| compound | system | theory | remark | shortest C–C bond length [Å] | largest bond length d(C–C) [Å] | internuclear distance of the carbon-hafnium bond [Å] | Δz above the uppermost heavy atom of the adsorbate-free surface [Å] |
|---|---|---|---|---|---|---|---|
| amorphous SiO2 bearing 4.1 fluorine atoms per square nanometer | C atom (bonded to 3 C and Hf; one of 2 alike) of intact adsorbed Hf(MeCp)2Me(OMe), adsorbed at a surface density of 0.69 × 10¹⁴ per cm² | r²SCAN+rVV10 | one small patch, and a learned potential made the glass; the surface is metastable, as it has a lower form; partly dissociated, with a bond stretched by over 18% | 1.41 | 1.49 | 2.57 | 2.5 |